Compound & Symmetry & Functional & Result \\
\hline
calcium indium silicide (Ca6InSi2) & Immm, No. 71 & DFT-r2SCAN & In 5s orbital occupancy per atom 1.6; normalized first moment of the occupied In 5s projected density of states about E_F -4.92 eV; In 5p orbital occupancy per atom 3.6; normalized first moment of the occupied In 5p projected density of states about E_F -0.92 eV; Si 3p orbital occupancy per atom 4.0; normalized first moment of the occupied Si 3p projected density of states about E_F -1.66 eV \\
copper gold telluride (CuAu2Te4) & C2/m, No. 12 & DFT-r2SCAN & Te 5p orbital occupancy per atom 4.3; normalized first moment of the occupied Te 5p projected density of states about E_F -3.48 eV \\
AlHCl4 & C2/c & r2SCAN+rVV10 & ΔE_hull 61 meV atom⁻¹; cohesive energy 3.27 eV per atom; D_calc 2.05 g/cm³ \\
scandium zirconium silicide (ScZrSi) & P4/nmm, No. 129 & DFT-r2SCAN & Zr quadrupolar coupling magnitude 19.8 MHz; maximum zirconium nuclear quadrupole resonance (NQR) frequency 5.94 MHz; electric field gradient V_zz at Si -1.21 ×10²¹ V/m²; quadrupole asymmetry parameter for silicon 0.00 \\
cerium palladium arsenide (CePd3As2) & C2/m, No. 12 & DFT-r2SCAN & maximum spin moment within an atomic sphere 0.95 μ_B \\
KBiGeO4 & P2_1/m, No. 11 & DFT-r2SCAN & ΔE_hull 41 meV atom⁻¹; cohesive energy 4.29 eV per atom; D_calc 5.11 g/cm³; formation energy per atom including spin-orbit coupling -1.607 eV per atom \\
C3H8CuN2O4 & P2_1/c, No. 14 & r2SCAN+rVV10 & net magnetic moment μ 0.0 Bohr magnetons per atom \\
intermetallic ZrRhIr2 & P4/mmm, No. 123 & DFT-r2SCAN & stiffness coefficient c11 419 GPa; stiffness coefficient c12 182 GPa; stiffness coefficient c13 206 GPa; stiffness coefficient c33 400 GPa; stiffness coefficient c44 193 GPa; stiffness coefficient c66 189 GPa \\
Nb13In2 & P-1 & DFT-r2SCAN & stiffness coefficient c24 -1.6 GPa; stiffness coefficient c25 1.9 GPa; stiffness coefficient c26 -3.0 GPa; stiffness coefficient c34 -0.4 GPa; stiffness coefficient c35 4.7 GPa; stiffness coefficient c36 4.1 GPa \\
intermetallic BaRh4Bi12 & Im-3, No. 204 & r2SCAN+rVV10 & bulk modulus B_0 80 GPa \\
Lu2Pd2O7 & Fd-3m & DFT-r2SCAN & density-of-states mass of conduction electrons 1.8 mₑ; electron effective density of states (Nc) at 300 K 6e+19 cm^-3; energy offset of the second conduction band from the first 0.00 eV; m_h* 1.9 mₑ; m*_DOS,h 5.7 mₑ; effective density of states at the valence band edge at 300 K 3.4e+20 cm^-3 \\
C12H8CoN10 & C2/m, No. 12 & DFT-HSE06 & computed band gap 3.0 eV \\